Calculated properties

Compound	Symmetry	Functional	Magnetic moment [μB per atom]
SrLi$_3$GeN$_2$	P2$_1$/m	r2SCAN+rVV10	0.0
Cd2OF2	P-4m2	rev-vdW-DF2	0.0
MoBaN$_2$	P4/nmm	DFT (r2SCAN)	0.3
KSeO2F	P21/m	DFT (r2SCAN)	0.0
Pd$_3$LuB	Pm$\bar{3}$m	DFT (r2SCAN)	0.0
CeRaN$_2$	P6$_3$/mmc	DFT (r2SCAN)	0.0
Bi$_2$ScLa$_3$Sb$_3$	P6$_3$/mcm	r2SCAN+rVV10	0.0
Cs2PdAu	P-3m1	r2SCAN+rVV10	0.0
zirconium pentatelluride	Cmcm	r2SCAN+D4	0.0
SnLaLi$_2$	Fm$\bar{3}$m	DFT (r2SCAN)	0.0
Laves phase Bi$_2$Cs	Fd$\bar{3}$m	DFT (r2SCAN)	0.0
SnPtSe	Pmn2$_1$	r2SCAN+rVV10	0.0